ordered In0.25Ga0.25Al0.5As0.25Sb0.75 in #6, -2% uniaxial strain parallel to [010]
functional: r2SCAN
longest distance from As to its first shell of neighbours: 2.543 Å
mean transverse strain: 0.452 %

In2GaAs3 in #44
functional: PBE
longest distance from As to its first shell of neighbours: 2.671 Å

GaAlNAs in #25, -0.75% uniaxial strain parallel to [100]
functional: r2SCAN
longest distance from As to its first shell of neighbours: 2.378 Å
mean transverse strain: 0.250 %

AsSI (arsenic sulfoiodide) in #62, +1% (001) biaxial strain
functional: r2SCAN+D3(BJ)
longest distance from As to its first shell of neighbours: 2.562 Å
strain normal to the (001) plane: -0.644 %

Co3Ni3P2As4 in #8, +0.8% (010) biaxial strain
functional: PBEsol
longest distance from As to its first shell of neighbours: 2.468 Å
strain normal to the (010) plane: -0.818 %

AlBAs2 in #24, -2% uniaxial strain parallel to [001]
functional: r2SCAN
longest distance from As to its first shell of neighbours: 2.138 Å
mean transverse strain: 0.560 %

In3PAsSb in #44, -0.75% (001) biaxial strain
functional: PBE
longest distance from As to its first shell of neighbours: 2.677 Å
strain normal to the (001) plane: 0.793 %

westerveldite (iron arsenide), +0.8% (001) biaxial strain
functional: PBEsol
longest distance from As to its first shell of neighbours: 2.455 Å
strain normal to the (001) plane: -0.638 %

AlB3As4 in #44, pressurized to 1.5 GPa
functional: r2SCAN+D3(BJ)
longest distance from As to its first shell of neighbours: 2.135 Å
change in volume: -1.466 %

ordered AlP0.75As0.25 in #38
functional: LDA
longest distance from As to its first shell of neighbours: 2.420 Å

ordered NbAs0.5P0.5 in #7, pressurized to 12 GPa
functional: PBE
longest distance from As to its first shell of neighbours: 2.560 Å
change in volume: -5.886 %

Y4BiAsO4 in #12, -3% uniaxial strain parallel to [010]
functional: PBEsol
longest distance from As to its first shell of neighbours: 3.846 Å
mean transverse strain: 1.064 %

ordered In0.4Ga0.4Al0.2As in #44, +1.2% (001) biaxial strain
functional: PBEsol
longest distance from As to its first shell of neighbours: 2.620 Å
strain normal to the (001) plane: -1.232 %

InAlPAs in Pmm2, +1% uniaxial strain along [001]
functional: PBEsol
longest distance from As to its first shell of neighbours: 2.604 Å
mean transverse strain: -0.340 %

As2Sb2SeTe5 in Pm, -0.5% biaxial strain in the (001) plane
functional: PBE+D3(BJ)
longest distance from As to its first shell of neighbours: 3.045 Å
strain normal to the (001) plane: 0.569 %

La2GaAl2As in #44, +1.6% (001) biaxial strain
functional: PBEsol
longest distance from As to its first shell of neighbours: 2.530 Å
strain normal to the (001) plane: -0.968 %

H2PbFe2As2O10 in #12, -3% (100) biaxial strain
functional: PBE
longest distance from As to its first shell of neighbours: 1.766 Å
strain normal to the (100) plane: 2.416 %

Sb2AsPF in #12, +1% (001) biaxial strain
functional: PBE+D3(BJ)
longest distance from As to its first shell of neighbours: 2.725 Å
strain normal to the (001) plane: -0.741 %

ordered Ga0.25Al0.75Sb0.5As0.5 in #6, -1% uniaxial strain parallel to [010]
functional: r2SCAN
longest distance from As to its first shell of neighbours: 2.497 Å
mean transverse strain: 0.226 %

ZrAs2 (zirconium diarsenide) in #62
functional: PBE
longest distance from As to its first shell of neighbours: 2.994 Å

In2Al2NAs3 in #6, -1.2% uniaxial strain parallel to [100]
functional: LDA
longest distance from As to its first shell of neighbours: 2.644 Å
mean transverse strain: 0.423 %

ordered Ta0.25Nb0.75As0.5P0.5 in #8, -2.4% uniaxial strain parallel to [010]
functional: PBE
longest distance from As to its first shell of neighbours: 2.651 Å
mean transverse strain: 0.830 %

ordered Cs0.5K0.5Cr2As2 in #12, pressurized to 4 GPa
functional: PBE
longest distance from As to its first shell of neighbours: 2.480 Å
change in volume: -6.462 %

As2Se3 (arsenic(III) selenide) in #12, +2% uniaxial strain parallel to [001]
functional: PBE+D3(BJ)
longest distance from As to its first shell of neighbours: 2.788 Å
mean transverse strain: -0.408 %